Computed values

PBEsol run on AgCu3Ti4Zr4 (space group I4mm) finished: formation energy per atom = -0.1 eV per atom
r2SCAN run on MgCa4Te5 (space group R-3m) finished: formation energy per atom = -1.7 eV per atom
r2SCAN run on ScLuS3 (space group Pnma) finished: formation energy per atom = -2.1 eV per atom
HSE06 run on Nb4GeC2Sb (space group P-6m2) (remark: doubtful: it includes the strain energy of another functional's geometry) finished: formation energy per atom = -0.6 eV per atom
vdW-DF3-opt1 run on Si4CGe3 (space group Cm) finished: formation energy per atom = 0.2 eV per atom
SevenNet-l3i5 (machine-learned potential) run on CoNiTe4 (space group C2/m) finished: formation energy per atom = -0.2 eV per atom
PET-OMat-S (machine-learned potential) run on Pd2La2Si3Ge (space group Amm2) finished: formation energy per atom = -0.9 eV per atom
LDA run on CrSc2H6 (space group Fm-3m) (remark: doubtful: it includes the strain energy of another functional's geometry) finished: formation energy per atom = -0.7 eV per atom